| crystal | symmetry | functional | result |
|---|---|---|---|
| SnAl₃Ba₄ | Pmm2 | r²SCAN | density of states at the Fermi level with spin-orbit coupling 0.56 per eV per atom |
| BiPd₅ | Cmmm | r²SCAN | density of states at the Fermi level with spin-orbit coupling 0.58 per eV per atom |
| Al₃AuY₃Ge₂ | P6̄2m | r²SCAN | density of states at the Fermi level with spin-orbit coupling 0.47 per eV per atom |
| InZn₃Au₄ | Pmma | r²SCAN | density of states at the Fermi level with spin-orbit coupling 0.22 per eV per atom |
| In₂CuPtLa | P4/nmm | r²SCAN | density of states at the Fermi level with spin-orbit coupling 0.69 per eV per atom |
| Pb2CdOsO6 | P21/c | r²SCAN | density of states at the Fermi level with spin-orbit coupling 0.19 per eV per atom |
| CoMn₃Hf₄ | P2/m | r²SCAN | density of states at the Fermi level with spin-orbit coupling 0.73 per eV per atom; atomisation energy per atom including spin-orbit effects 4.91 eV atom⁻¹ |
| PtNi₃La₂Sb₄ | P4̄m2 | r²SCAN | density of states at the Fermi level with spin-orbit coupling 0.39 per eV per atom |
| Pt₂PdFe | P4/mmm | r²SCAN | density of states at the Fermi level with spin-orbit coupling 0.70 per eV per atom |
| AlTa₄B | P4/mcc | r²SCAN | density of states at the Fermi level with spin-orbit coupling 0.46 per eV per atom; atomisation energy per atom including spin-orbit effects 7.10 eV atom⁻¹ |
| PuPdTlSe₃ | Cmcm | r2SCAN+rVV10 | density of states at the Fermi level with spin-orbit coupling 0.56 per eV per atom |
| IrRh₂Fe | I4/mmm | r²SCAN | density of states at the Fermi level with spin-orbit coupling 0.57 per eV per atom; atomisation energy per atom including spin-orbit effects 5.49 eV atom⁻¹ |
| SrMg2Au2Ge2 | R-3m | r²SCAN | density of states at the Fermi level with spin-orbit coupling 0.30 per eV per atom |
| BaNiSn2 | Cmmm | r²SCAN | density of states at the Fermi level with spin-orbit coupling 0.59 per eV per atom |
| CoHf₃Si₃ | C2/m | r²SCAN | density of states at the Fermi level with spin-orbit coupling 0.36 per eV per atom; atomisation energy per atom including spin-orbit effects 6.08 eV atom⁻¹ |
| NiCo₂Ta | R3̄m | r²SCAN | density of states at the Fermi level with spin-orbit coupling 0.45 per eV per atom; atomisation energy per atom including spin-orbit effects 5.52 eV atom⁻¹ |